MgFeO3 (R-3) by PET-OMat-S (machine-learned potential) -> volume 10.4 Å^3/atom
NbSiC2 (P3m1, #156) by r2SCAN -> volume 12.2 Å^3/atom
Sn2SrCaO6 (P4/mmm, #123) by r2SCAN -> volume 13.2 Å^3/atom
CrLuGe2 (Cmcm, #63) by PET-OMat-S (machine-learned potential) -> volume 19.3 Å^3/atom